Computed values

[GGA-PBE] CaMnGa3 in P4/mmm: volume = 18.8 Å3/atom
[DFT-LDA] Ge3Sn in Fm-3m: volume = 20.1 Å3/atom
[r²SCAN+rVV10] orthorhombic magnesium cobaltite in Pmmn: volume = 9.4 Å3/atom
[GGA-PBEsol] CdHg3Se2Te2 in Pm, -3.6% biaxial strain in the (001) plane: volume = 30.3 Å3/atom